The (101̄4) facet of Fe₈Hf₃Mn in R3m, No. 160 was studied in r2SCAN, where its surface formation energy equals 2.59 J m⁻².

Within r2SCAN, the (112) facet of CuPt₃Zn₄ in I4/mmm, No. 139 is found to have a surface formation energy of 1.56 J m⁻².

The (0001) facet of C14 Laves phase Tc₂Y was studied in r2SCAN+rVV10, where its surface formation energy equals 2.11 J m⁻².

The (100) surface of BaAl4S7 in Pmn21 was studied in r2SCAN, where its surface formation energy equals 0.59 J m⁻².

The (100) facet of CaGe₂Ir in Immm, No. 71 was studied in r2SCAN, where its surface formation energy equals 1.12 J m⁻².

Within r2SCAN, the (021) surface of YHf3Ir2 in Pmc21 is found to have a surface formation energy of 1.79 J m⁻².

Within r2SCAN, the (001) surface of MgNi2Si2 in I4/mmm (no spin) is found to have a surface formation energy of 1.43 J m⁻².

The (112̄0) facet of klockmannite CuSe in P6₃/mmc, No. 194 was studied in r2SCAN (remark: perhaps lowered by a distortion), where its surface formation energy equals 0.36 J m⁻².

The (112̄3) facet of F₄₈Se₇Ta in R3̄, No. 148 was studied in r2SCAN+rVV10 (remark: perhaps lowered by a distortion), where its surface formation energy equals 0.07 J m⁻².

The (301) facet of K₂O₃Pb₂ in I2₁3, No. 199 was studied in r2SCAN+rVV10 (remark: may be polar), where its surface formation energy equals 0.66 J m⁻².

Within r2SCAN, the (0001) facet of Cu₆Pd₁₂Pt in R3̄, No. 148 is found to have a surface formation energy of 1.54 J m⁻².

The (113) facet of Hf₂MgNi₉ in P4/mmm, No. 123 was studied in r2SCAN, where its surface formation energy equals 2.17 J m⁻².